{"compound": "Mg2Hf2Te4IBr3", "space_group": "P3m1", "method": "r2SCAN+rVV10", "formation energy [eV/atom]": -1.3}
{"compound": "Ta5W8Cu", "space_group": "P4/mmm", "method": "r2SCAN", "formation energy [eV/atom]": -0.1}
{"compound": "NiSi4P3", "space_group": "R3m", "method": "r2SCAN", "formation energy [eV/atom]": -0.2}
{"compound": "AcP", "space_group": "P6_3/mmc", "method": "r2SCAN", "formation energy [eV/atom]": -1.6}